Simulation summary

An O atom (bonded to 1 In, 1 Ga and 1 Zn; 3.56 Å from the defect) at interstitial H (charge -1; as a hydroxyl; nearest metals Ga at 2.4 Å, In at 2.6 Å, In at 2.6 Å, Zn at 3.0 Å and Ga at 3.2 Å) in a-InGaZnO$_{4}$ obtained at a quenching rate of 270 K ps⁻¹ was studied in HSE06 on r2SCAN geometries (remark: such values missed their lab check; a learned potential made the glass; it may ionize in a larger cell; metals trap two of the electrons, and in HSE06 such forms are almost never as stable as charge +1; includes a lasting rearrangement of the glass), where its ¹⁷O QCC (C_Q) equals 4.49 MHz.

Within DFT (r2SCAN), an O atom (bonded to 2 In, 1 Ga and 1 Zn; 3.32 Å from the defect) at an O vacancy holding one H (charge +1; as H on metal; the missing O was bonded to 1 In, 1 Ga and 1 Zn; nearest metals Ga at 2.0 Å, Zn at 2.3 Å, In at 2.7 Å, Zn at 3.3 Å and Zn at 3.5 Å) in a-InGaZnO (In:Ga:Zn = 1:3:6) (remark: such values missed their lab check; a learned potential made the glass; includes a lasting rearrangement of the glass) is found to have a ¹⁷O QCC (C_Q) of 4.37 MHz and an EFG asymmetry parameter η of 0.25.

Within LAK on r2SCAN geometries, an O atom (bonded to 2 Ga and 1 Zn at 1.86 to 1.98 Å) in a-InGaZnO (In:Ga:Zn = 1:3:2) (quenched structure 2, no defects) (remark: such values missed their lab check; a learned potential made the glass) is found to have a ¹⁷O QCC (C_Q) of 5.44 MHz.

An O atom (bonded to 3 In and 1 Zn; 3.47 Å from the defect) at interstitial H (charge -1; as a hydroxyl; nearest metals In at 2.7 Å, In at 2.8 Å, In at 2.9 Å, In at 3.0 Å and Zn at 3.1 Å) in a-InGaZnO (In:Ga:Zn = 3:1:1) was studied in LAK on r2SCAN geometries (remark: such values missed their lab check; a learned potential made the glass; metals trap two of the electrons, and in HSE06 such forms are almost never as stable as charge +1; includes a lasting rearrangement of the glass), where its ¹⁷O QCC (C_Q) equals 1.63 MHz.

An O atom (bonded to 2 Ga and 1 Zn; 2.90 Å from the defect) at an O vacancy holding one H (charge +1; as H on metal; the missing O was bonded to 2 Ga and 1 Zn; nearest metals Ga at 1.7 Å, Zn at 1.8 Å, Ga at 3.0 Å, Zn at 3.5 Å and Zn at 3.5 Å) in amorphous Ga-Zn oxide (Ga:Zn = 1:5) was studied in HSE06 on r2SCAN geometries (remark: such values missed their lab check; a learned potential made the glass; includes a lasting rearrangement of the glass), where its ¹⁷O QCC (C_Q) equals 5.22 MHz.

An O atom (bonded to 1 In and 2 Ga; 3.12 Å from the defect) at interstitial H (charge -1; as H on metal; nearest metals Ga at 1.5 Å, In at 1.9 Å, In at 3.1 Å, Ga at 3.2 Å and Ga at 3.2 Å) in amorphous In-Ga-O with In:Ga = 1:1 was studied in HSE06 on r2SCAN geometries (remark: such values missed their lab check; a learned potential made the glass; usually not the lowest form at this charge; the sign means little, as η is near 1), where its ¹⁷O QCC (C_Q) equals 4.66 MHz.

An O atom (bonded to 2 Ga and 2 Zn; 3.98 Å from the defect) at an O vacancy (charge 0; the missing O was bonded to 3 Ga; nearest metals Ga at 1.4 Å, Ga at 1.6 Å, Ga at 2.3 Å, Zn at 3.2 Å and Ga at 3.3 Å) in amorphous Ga-Zn oxide (Ga:Zn = 2:1) was studied in LAK on r2SCAN geometries (remark: such values missed their lab check; a learned potential made the glass), where its ¹⁷O QCC (C_Q) equals 2.41 MHz.

Within HSE06 on r2SCAN geometries, an O atom (bonded to 4 Zn; 3.05 Å from the defect) at interstitial H (charge -1; as H on metal; nearest metals Zn at 1.6 Å, Zn at 1.7 Å, Zn at 2.7 Å, Zn at 2.8 Å and In at 2.8 Å) in amorphous In-Zn oxide (In:Zn = 1:5) (remark: such values missed their lab check; a learned potential made the glass; usually not the lowest form at this charge) is found to have a ¹⁷O QCC (C_Q) of 2.38 MHz.

An O atom (bonded to 2 Ga and 2 Zn; 3.46 Å from the defect) at an O vacancy holding one H (charge -1; as H on metal; the missing O was bonded to 1 In, 2 Ga and 1 Zn; nearest metals Zn at 1.5 Å, Ga at 1.8 Å, Ga at 2.1 Å, Zn at 2.6 Å and In at 3.6 Å) in a-InGaZnO (In:Ga:Zn = 2:3:1) was studied in DFT (r2SCAN) (remark: such values missed their lab check; a learned potential made the glass; metals trap two of the electrons, and in HSE06 such forms are almost never as stable as charge +1), where its ¹⁷O QCC (C_Q) equals -3.23 MHz and its EFG asymmetry parameter η equals 0.41.

An O atom (bonded to 3 Ga; 3.34 Å from the defect) at an O vacancy (charge 0; the missing O was bonded to 3 Ga; nearest metals Ga at 1.3 Å, Ga at 1.7 Å, Ga at 2.4 Å, Ga at 3.3 Å and Ga at 3.7 Å) in amorphous Ga2O3 was studied in HSE06 on r2SCAN geometries (remark: such values missed their lab check; a learned potential made the glass), where its ¹⁷O QCC (C_Q) equals 5.84 MHz.

Within HSE06 on r2SCAN geometries, an O atom (bonded to 2 Ga and 1 Zn; 3.72 Å from the defect) at an O vacancy holding two H (charge +2; as one H on metal and a hydroxyl; the missing O was bonded to 2 In, 1 Ga and 1 Zn; nearest metals Zn at 2.0 Å, Ga at 2.1 Å, In at 2.5 Å, In at 2.9 Å and Ga at 3.2 Å) in a-InGaZnO (In:Ga:Zn = 1:2:1) (remark: such values missed their lab check; a learned potential made the glass) is found to have a ¹⁷O QCC (C_Q) of 5.68 MHz.

An O atom (bonded to 1 In and 2 Ga; 2.41 Å from the defect) at interstitial H (charge -1; as H on metal; nearest metals In at 1.7 Å, In at 2.1 Å, Zn at 2.9 Å, Ga at 3.0 Å and In at 3.1 Å) in a-InGaZnO (In:Ga:Zn = 4:2:3) was studied in HSE06 on r2SCAN geometries (remark: such values missed their lab check; a learned potential made the glass; usually not the lowest form at this charge), where its ¹⁷O QCC (C_Q) equals 4.46 MHz.

An O atom (bonded to 3 Ga at 1.82 to 2.03 Å) in amorphous In-Ga-O with In:Ga = 1:2 (quenched structure 1, no defects) was studied in HSE06 on r2SCAN geometries (remark: such values missed their lab check; a learned potential made the glass), where its ¹⁷O QCC (C_Q) equals 5.35 MHz.

An O atom (bonded to 1 In and 2 Ga at 1.84 to 2.21 Å) in a-InGaZnO (In:Ga:Zn = 1:4:1) (quenched structure 1, no defects) was studied in r2SCAN with semicore states (remark: such values missed their lab check; a learned potential made the glass), where its ¹⁷O QCC (C_Q) equals 5.84 MHz.

Within LAK on r2SCAN geometries, an O atom (bonded to 2 In, 1 Ga and 1 Zn; 3.01 Å from the defect) at interstitial H (charge -1; as H on metal; nearest metals In at 1.9 Å, In at 2.0 Å, Ga at 2.8 Å, Ga at 3.0 Å and In at 3.3 Å) in a-InGaZnO (In:Ga:Zn = 2:2:1) (remark: such values missed their lab check; a learned potential made the glass; usually not the lowest form at this charge) is found to have a ¹⁷O QCC (C_Q) of -1.54 MHz.

An O atom (bonded to 3 In; 3.24 Å from the defect) at interstitial H (charge -1; as H on metal; nearest metals In at 1.7 Å, Zn at 2.8 Å, In at 3.1 Å, Ga at 3.2 Å and Ga at 3.2 Å) in a-InGaZnO (In:Ga:Zn = 3:2:1) was studied in HSE06 on r2SCAN geometries (remark: such values missed their lab check; a learned potential made the glass; usually not the lowest form at this charge), where its ¹⁷O QCC (C_Q) equals 5.13 MHz.

An O atom (bonded to 2 In and 1 Ga; 4.00 Å from the defect) at an O vacancy holding one H (charge +1; as H on metal; the missing O was bonded to 1 In and 2 Zn; nearest metals Zn at 1.8 Å, In at 2.0 Å, Zn at 2.8 Å, Zn at 2.9 Å and Zn at 3.0 Å) in amorphous In-Ga-Zn oxide (In:Ga:Zn = 1:1:2) was studied in LAK on r2SCAN geometries (remark: such values missed their lab check; a learned potential made the glass), where its ¹⁷O QCC (C_Q) equals 4.73 MHz.

Within DFT (r2SCAN), an O atom (of a hydroxyl; neighbours In at 2.19 Å (which has 5 O), In at 2.24 Å (7 O), In at 2.28 Å (6 O); H at 1.004 Å; 1.0 Å from the defect) at interstitial H (charge -1; as a hydroxyl; nearest metals In at 2.4 Å, In at 2.5 Å, In at 2.6 Å, In at 2.8 Å and In at 3.1 Å) in amorphous In$_{2}$O$_{3}$ (a-In$_{2}$O$_{3}$) (remark: such values missed their lab check; a learned potential made the glass; the structure isn't a minimum in HSE06; metals trap two of the electrons, and in HSE06 such forms are almost never as stable as charge +1; includes a lasting rearrangement of the glass) is found to have a ¹⁷O QCC (C_Q) of -3.36 MHz and an EFG asymmetry parameter η of 0.66.

An O atom (bonded to 3 In and 1 Zn; 3.24 Å from the defect) at an O vacancy (charge 0; the missing O was bonded to 2 In, 1 Ga and 1 Zn; nearest metals Ga at 1.7 Å, In at 2.0 Å, In at 2.2 Å, Zn at 2.2 Å and Zn at 3.1 Å) in a-InGaZnO (In:Ga:Zn = 2:1:1) was studied in LAK on r2SCAN geometries (remark: such values missed their lab check; a learned potential made the glass; it may ionize in a larger cell), where its ¹⁷O QCC (C_Q) equals 1.57 MHz.

An O atom (bonded to 4 In; 3.21 Å from the defect) at interstitial H (charge -1; as a hydroxyl; nearest metals In at 2.5 Å, In at 2.5 Å, In at 2.8 Å, In at 3.0 Å and In at 3.1 Å) in amorphous In-Ga-O with In:Ga = 3:1 was studied in HSE06 on r2SCAN geometries (remark: such values missed their lab check; a learned potential made the glass; it may ionize in a larger cell; metals trap two of the electrons, and in HSE06 such forms are almost never as stable as charge +1; includes a lasting rearrangement of the glass), where its ¹⁷O QCC (C_Q) equals 2.36 MHz.

An O atom (bonded to 2 In, 1 Ga and 1 Zn; 2.82 Å from the defect) at an O vacancy holding two H (charge +2; as one H on metal and a hydroxyl; the missing O was bonded to 2 In and 1 Zn; nearest metals In at 2.0 Å, In at 2.1 Å, Zn at 2.3 Å, In at 3.2 Å and Zn at 3.3 Å) in a-InGaZnO (In:Ga:Zn = 5:1:3) was studied in HSE06 on r2SCAN geometries (remark: such values missed their lab check; a learned potential made the glass), where its ¹⁷O QCC (C_Q) equals 3.05 MHz.

Within LAK on r2SCAN geometries, an O atom (neighbours Ga at 1.94 Å (which has 5 O), In at 2.01 Å (5 O), In at 2.06 Å (4 O); 3.83 Å from the defect) at interstitial H (charge -1; as H on metal; nearest metals In at 1.9 Å, In at 1.9 Å, In at 2.8 Å, In at 3.0 Å and In at 3.3 Å) in amorphous In-Ga-O with In:Ga = 2:1 (remark: such values missed their lab check; a learned potential made the glass; usually not the lowest form at this charge; includes a lasting rearrangement of the glass) is found to have a ¹⁷O QCC (C_Q) of 4.14 MHz and an EFG asymmetry parameter η of 0.69.

An O atom (bonded to 1 In and 3 Zn; 2.87 Å from the defect) at an O vacancy (charge +2; the missing O was bonded to 4 In; nearest metals In at 2.2 Å, In at 2.5 Å, In at 2.6 Å, In at 2.6 Å and Zn at 2.9 Å) in amorphous In-Zn-O with In:Zn = 1:3 was studied in LAK on r2SCAN geometries (remark: such values missed their lab check; a learned potential made the glass), where its ¹⁷O QCC (C_Q) equals -1.97 MHz.

An O atom (bonded to 1 In, 1 Ga and 2 Zn; 2.81 Å from the defect) at interstitial H (charge -1; as H on metal; nearest metals Zn at 1.6 Å, Zn at 1.7 Å, In at 2.7 Å, In at 3.4 Å and Ga at 3.6 Å) in amorphous In-Ga-Zn oxide (In:Ga:Zn = 5:1:6) was studied in HSE06 on r2SCAN geometries (remark: such values missed their lab check; a learned potential made the glass; usually not the lowest form at this charge; includes a lasting rearrangement of the glass), where its ¹⁷O QCC (C_Q) equals 1.77 MHz.

An O atom (bonded to 3 In and 1 Zn; 3.82 Å from the defect) at interstitial H (charge +1; as a hydroxyl; nearest metals Zn at 2.3 Å, Zn at 2.4 Å, In at 2.4 Å, Zn at 2.4 Å and In at 2.8 Å) in amorphous In-Zn oxide (In:Zn = 1:2) was studied in DFT (r2SCAN) (remark: such values missed their lab check; a learned potential made the glass), where its ¹⁷O QCC (C_Q) equals 1.75 MHz and its EFG asymmetry parameter η equals 0.86.